{"formula": "Ti3Co2Ir3", "sg": "P-62m", "case": "-3.6% uniaxial strain along [0001], other dimensions held", "xc": "CHGNet 0.3.0 (machine-learned potential)", "remark": "without LO-TO splitting", "highest zone-center phonon [cm⁻¹]": 243}
{"formula": "zinc-blende CdS", "sg": "F-43m", "case": "-2% uniaxial strain along [001]", "xc": "r2SCAN+D3(BJ)", "energy relative to the unstrained cell [meV/atom]": 0.793, "uniaxial stress, positive in tension [GPa]": -0.457}